Computed values

hybrid DFT (HSE06) predicts that Na in an interstitial position in 4H-SiC (polytype 4H, total charge Q = +1) (remark: from a small supercell, whose images affect the defect strongly) has a separation between the sodium atom and each of its 3 nearest carbon atoms of 2.07 Å, a radial force constant kr between Na and each of its 3 nearest C neighbours of 8.4 eV/Å², a separation between the sodium atom and each of its 3 nearest silicon atoms of 2.17 Å, a radial force constant kr between Na and each of its 3 nearest Si neighbours of 10.5 eV/Å², a distance from Na to each of its 4th through 6th closest C neighbors of 2.36 Å and a bond-stretching force constant k between Na and its 4th through 6th closest C atoms of 2.0 eV/Å².